First-principles data

1. Th3Ni4Si4 (space group Immm): r2SCAN G 68 GPa, Young's modulus E 176 GPa
2. Li4TiO4 (space group Cmcm): r2SCAN G 46 GPa, Young's modulus E 117 GPa
3. orthorhombic PbSrO$_3$: PBEsol G 53 GPa, Young's modulus E 138 GPa
4. lutetium iridium silicide Lu$_2$Ir$_3$Si (space group R$\bar{3}$m): r2SCAN G 88 GPa, Young's modulus E 229 GPa
5. NaMg$_4$As$_3$O$_{12}$ (space group I$\bar{4}$2d): r2SCAN+rVV10 G 67 GPa, Young's modulus E 170 GPa
6. niobium copper silicide NbCuSi (space group P4/nmm): r2SCAN G 108 GPa, Young's modulus E 275 GPa
7. Ni-Ga-Sn compound NiGaSn (space group Cmce): r2SCAN G 54 GPa, Young's modulus E 139 GPa
8. MnBe2Si (space group R3m): PBEsol G 103 GPa, Young's modulus E 252 GPa
9. Ba$_2$SiTe$_2$Se$_2$ (space group P2$_1$/m): r2SCAN+rVV10 G 16 GPa, Young's modulus E 40 GPa
10. Li4CrO5 (space group P-1): r2SCAN G 58 GPa, Young's modulus E 138 GPa
11. Ca3AlSb3 (space group Pnma): r2SCAN G 27 GPa, Young's modulus E 65 GPa [lab value: shear modulus 24.6 GPa (speed of sound)]
12. iron germanide FeGe$_{53}$ (space group F$\bar{4}$3m): r2SCAN G 48 GPa, Young's modulus E 118 GPa